monoclinic HfInLiS₆Zr (No. 5), Cuᵢ center by r²SCAN+rVV10 (remark: may include the filling of a band) → Cu binding energy (one added atom) -0.44 eV